Calculations on tetrakis(dimethylamido)hafnium adsorbed on a full inhibitor layer of aniline (bound by aniline → C6H6N* + H*; 1.7 per nm²), less one molecule per cell, on clean, unfunctionalized surface of amorphous HfO2 (1.19 nm² cell) with r2SCAN+rVV10 (remark: one patch of a glass that a learned potential made; the reference layer relaxed to a lower form) yield a shortest distance from the molecule's N to the surface's Hf of 2.22 Å, a shortest distance from the molecule's Hf to the surface's O of 2.18 Å, a height of the precursor Hf atom above the topmost heavy atom of the undisturbed layer of -1.0 Å and a net molecular charge in the adsorbed state (Bader partitioning) of 0.15 e.